DFT results

LiMgAg₃ (space group P4/mmm, no. 123)
functional: r2SCAN
incompressibility: 63 GPa